amorphous sp²-bonded BN, reaction B-N + H2S → B-SH + H-N of one molecule with one B-N bond, mean over 3 typical bonds | PBE0-D3(BJ) on r²SCAN+rVV10 geometries (remark: the same calculation in r2SCAN+rVV10 missed its lab check on reaction energies; the glass is a bond-switching model; at some sites the attacked bond doesn't fully break) | energy change on reaction, starting from the free gas and the gas-free glass (negative when favoured) 0.53 eV
amorphous-phase Hf₂Si₂O₅N₂, reaction Si-N + HCl → Si-Cl + H-N of one molecule with one Si-N bond, single site selected for low ETS, d(Si–N) = 1.7 Å, attacked Si bonded to 3 O + 1 N, leaving N to 2 Si + 2 Hf at θ = 88°, 121°, 142° from this bond | r²SCAN+rVV10 (remark: this method missed its lab check on reaction energies; a learned potential made the glass; the search is unsure in glasses with a metal; the attacked bond doesn't fully break) | energy change on reaction, starting from the free gas and the gas-free glass (negative when favoured) 0.42 eV
adsorbed SiH₄ reacting with adsorbed Cl to give adsorbed SiH₃ plus adsorbed HCl on the Si-terminated (111) surface of NiSi₂ precovered with 9.5 Cl per nm², in-plane cell area 1.15 nm² | r²SCAN+rVV10//rev-vdW-DF2 (remark: not checked against measurements; the surface itself rearranges; the layer rearranges into a higher form than its reference, and a lower one may exist) | reaction energy at infinite separation of the adsorbed species 0.62 eV
Cl-covered Ti(0001) (0.8 Cl atoms per nm² on the terrace), etch step *TiCl3 + *Cl → TiCl4(g) (the Ti is an adatom, and takes Cl from the terrace), surface area of 1.19 nm² per cell | RPBE//r²SCAN+rVV10 (remark: not checked against measurements; its electronic state is in doubt; r2SCAN+rVV10's magnetism here may be an artefact) | reaction energy to the separated products 3.71 eV | E_rxn to the adsorbed product (lowest-energy configuration found) 0.52 eV | product desorption energy, starting from its lowest-energy adsorption mode found 3.19 eV
HCOOH* → HCOO* + H* on Rh(111) precovered with 9.9 F/nm², in-plane cell area 1.01 nm² | r²SCAN+rVV10//rev-vdW-DF2 (remark: not checked against measurements; the slab's lower magnetic state isn't used) | reaction energy at infinite separation of the adsorbed species 0.47 eV
Ge(100)-(2×1), with one H on each dimer atom, etch step (*Ge)2(*GeH)Ge(NH2) + HCl(g) → (*Ge)2GeCl(NH2) + *GeH2 (HCl breaking the Ge-Ge dimer bond), 1.28 nm² cell | HSE06-D3(BJ)//r²SCAN+rVV10 (remark: not checked against measurements) | E_rxn (product minus isolated reactants) -0.71 eV
the reaction TaF* → Ta* + F* on Si-terminated TaSi2(10-12) precovered with 15.7 Si per nm², 1.53 nm² cell | r²SCAN+rVV10//rev-vdW-DF2 (remark: this method puts whole depositions too far uphill; the surface itself rearranges; the layer rearranges into a lower form than its reference; an adsorbed state may be short-lived; the layer has a lower arrangement that the search missed; the layer is metastable) | reaction energy at infinite separation of the adsorbed species 0.58 eV
the reaction Cu(acac)2* + H* → Cu(acac)* + Hacac* on Al/Cu-terminated η2-CuAl(001) (axes b < c < a), Hacac: acetylacetone (enol), acac: acetylacetonate | RPBE//rev-vdW-DF2 (remark: this method puts whole depositions too far uphill) | reaction energy at infinite separation of the adsorbed species -0.43 eV